Computed values

According to r2SCAN+rVV10, the ligand transfer O* + NbF5 → O-NbF4* + F*, which hands F to a top Ti atom (originally bonded to 5 O) on pristine rutile TiO2(110) (1.15 nm² cell) (remark: sensitive to the slab's thickness) has a F-Ti distance at the transition state (a bond that the reaction forms) of 1.82 Å, a Nb-O distance at the transition state (a bond that the reaction forms) of 2.03 Å, a Nb-F distance at the transition state (a bond that the reaction breaks) of 2.59 Å and a lower bound on the transition state's imaginary frequency of 76 cm-1.